At the r2SCAN+D3(BJ) level, trigonal AgAlSe2 (#156) shows a lowest ω_opt(Γ) (< 0 if imaginary) of 45.56 cm^-1, a mean high-frequency relative permittivity of 8.178 and a mean long-wavelength refractive index of 2.860. In the lab, AgAlSe2 (chalcopyrite, I-42d) shows a refractive index of 2.47.